Task: estimate the PET-OMAD-S (machine-learned potential) result for C7Si6Ta (R3m).
Answer: elastic constant C44 55.12 GPa and Poisson's ratio (Hill average) 0.282

Task: estimate the MACE-MPA-0 (machine-learned potential) result for CGe3 (R-3m).
Answer: elastic constant C44 13.63 GPa, Poisson's ratio (Hill average) 0.361, Vickers hardness (empirical estimate) 3.015 GPa, longitudinal speed of sound in a polycrystal 4.090 km/s, transverse speed of sound in a polycrystal 1.906 km/s and elastic Debye temperature 246.7 K

Task: estimate the EAM (force field) result for intermetallic WPd8 (I4/mmm).
Answer: elastic constant C44 60.54 GPa, Poisson's ratio (Hill average) 0.391, longitudinal speed of sound in a polycrystal 4.171 km/s, transverse speed of sound in a polycrystal 1.762 km/s and elastic Debye temperature 239.5 K

Q: What does MACE-MPA-0 (machine-learned potential) give for Li2BaO2 (lithium barium oxide) (P-3m1)?
A: The elastic constant C44 is 39.69 GPa, the Poisson's ratio (Hill average) is 0.303, the longitudinal speed of sound in a polycrystal is 4.851 km/s, the transverse speed of sound in a polycrystal is 2.580 km/s and the elastic Debye temperature is 355.4 K.

Task: estimate the PET-OMat-S (machine-learned potential) result for Rb2PdH2 (I4/mmm).
Answer: elastic constant C44 4.55 GPa, Poisson's ratio (Hill average) 0.260, longitudinal speed of sound in a polycrystal 2.507 km/s, transverse speed of sound in a polycrystal 1.429 km/s and elastic Debye temperature 162.8 K

Task: estimate the PET-OMat-S (machine-learned potential) result for LaNiAl4Ge2 (lanthanum nickel aluminum germanide) (R-3m).
Answer: elastic constant C44 45.02 GPa, Poisson's ratio (Hill average) 0.264, longitudinal speed of sound in a polycrystal 5.373 km/s, transverse speed of sound in a polycrystal 3.044 km/s and elastic Debye temperature 372.4 K

Q: What does MACE-MPA-0+D3(BJ) (machine-learned potential) give for HgInTeI (P3m1)?
A: The elastic constant C44 is 8.62 GPa and the Poisson's ratio (Hill average) is 0.273.

Q: What does EAM (force field) give for intermetallic Pt2Pd7 (P-31m)?
A: The elastic constant C44 is 50.99 GPa, the Poisson's ratio (Hill average) is 0.373, the longitudinal speed of sound in a polycrystal is 4.534 km/s, the transverse speed of sound in a polycrystal is 2.040 km/s and the elastic Debye temperature is 280.0 K.

Task: estimate the SevenNet-0 (machine-learned potential) result for intermetallic CrMn2Ga (P4/mmm) (remark: doubtful: it relaxed to a cell whose proportions differ from the given one's by over 8%).
Answer: elastic constant C44 85.82 GPa, Poisson's ratio (Hill average) 0.374, longitudinal speed of sound in a polycrystal 6.280 km/s, transverse speed of sound in a polycrystal 2.814 km/s and elastic Debye temperature 409.6 K

Task: estimate the PET-MAD-S 1.6 (machine-learned potential) result for AgAl3As2Se2 (P-4m2).
Answer: elastic constant C44 32.82 GPa and Poisson's ratio (Hill average) 0.301

Q: What does MACE-MPA-0 (machine-learned potential) give for HfTaVC2 (hafnium tantalum vanadium carbide) (R3m)?
A: The elastic constant C44 is 65.89 GPa, the Poisson's ratio (Hill average) is 0.311, the longitudinal speed of sound in a polycrystal is 5.505 km/s, the transverse speed of sound in a polycrystal is 2.884 km/s and the elastic Debye temperature is 413.1 K.

Q: What does r2SCAN meta-GGA give for KLiTe (potassium lithium telluride) (P4/nmm)?
A: The elastic constant C44 is 10.67 GPa, the Poisson's ratio (Hill average) is 0.247, the longitudinal speed of sound in a polycrystal is 3.452 km/s, the transverse speed of sound in a polycrystal is 2.001 km/s and the elastic Debye temperature is 212.7 K.

Q: What does MACE-MPA-0 (machine-learned potential) give for intermetallic Ru5Sn7 (I4mm)?
A: The elastic constant C44 is 55.93 GPa and the Poisson's ratio (Hill average) is 0.310.

Task: estimate the SevenNet-0 (machine-learned potential) result for KV2Cl6 (P-31m).
Answer: elastic constant C44 5.85 GPa, Poisson's ratio (Hill average) 0.315, longitudinal speed of sound in a polycrystal 3.326 km/s, transverse speed of sound in a polycrystal 1.730 km/s and elastic Debye temperature 190.4 K

Q: What does MACE-MPA-0 (machine-learned potential) give for Na4NpO5 (sodium neptunium oxide) (I4/m)?
A: The elastic constant C44 is 41.82 GPa, the Poisson's ratio (Hill average) is 0.248, the longitudinal speed of sound in a polycrystal is 4.137 km/s, the transverse speed of sound in a polycrystal is 2.394 km/s and the elastic Debye temperature is 329.6 K.

Q: What does PET-OMat-S (machine-learned potential) give for NbMoSi (P-62m)?
A: The elastic constant C44 is 128.1 GPa, the Poisson's ratio (Hill average) is 0.273, the longitudinal speed of sound in a polycrystal is 6.813 km/s, the transverse speed of sound in a polycrystal is 3.808 km/s and the elastic Debye temperature is 505.1 K.

Q: What does SevenNet-0 (machine-learned potential) give for BaMn2C2 (I4/mmm)?
A: The elastic constant C44 is 14.83 GPa, the Poisson's ratio (Hill average) is 0.314, the longitudinal speed of sound in a polycrystal is 4.248 km/s, the transverse speed of sound in a polycrystal is 2.210 km/s and the elastic Debye temperature is 301.8 K.

Task: estimate the MACE-MPA-0 (machine-learned potential) result for intermetallic Ag2In2Sn (P4/mbm).
Answer: elastic constant C44 8.45 GPa, Poisson's ratio (Hill average) 0.423, longitudinal speed of sound in a polycrystal 2.689 km/s, transverse speed of sound in a polycrystal 0.981 km/s and elastic Debye temperature 116.4 K

Q: What does DFT (PBEsol) give for intermetallic ScAgCuIn (F-43m)?
A: The elastic constant C44 is 66.52 GPa and the Poisson's ratio (Hill average) is 0.345.

Q: What does PET-MAD-S 1.6 (machine-learned potential) give for V2Pd2C (vanadium palladium carbide) (R-3m)?
A: The elastic constant C44 is 59.39 GPa, the Poisson's ratio (Hill average) is 0.325, the longitudinal speed of sound in a polycrystal is 5.672 km/s, the transverse speed of sound in a polycrystal is 2.887 km/s and the elastic Debye temperature is 416.2 K.

Q: What does HSE06 hybrid DFT give for Nb2RuAl3 (P63/mmc)?
A: The elastic constant C44 is 118.4 GPa, the highest zone-centre vibration of the computed cell is 526.3 cm⁻¹, the Poisson's ratio (Hill average) is 0.272, the longitudinal speed of sound in a polycrystal is 6.865 km/s, the transverse speed of sound in a polycrystal is 3.845 km/s and the elastic Debye temperature is 513.1 K.

Task: estimate the SevenNet-l3i5 (machine-learned potential) result for intermetallic Co5Pd (P4/mmm).
Answer: elastic constant C44 112.6 GPa, Poisson's ratio (Hill average) 0.314, longitudinal speed of sound in a polycrystal 5.152 km/s, transverse speed of sound in a polycrystal 2.683 km/s and elastic Debye temperature 391.8 K

Q: What does MACE-MPA-0+D3(BJ) (machine-learned potential) give for ordered Sc0.625In0.375N (P4mm)?
A: The elastic constant C44 is 131.9 GPa and the Poisson's ratio (Hill average) is 0.226.

Task: estimate the PET-OMat-S (machine-learned potential) result for La2CoRhO6 (lanthanum cobalt rhodium oxide) (R-3).
Answer: elastic constant C44 43.78 GPa, Poisson's ratio (Hill average) 0.358, longitudinal speed of sound in a polycrystal 5.339 km/s, transverse speed of sound in a polycrystal 2.507 km/s and elastic Debye temperature 362.4 K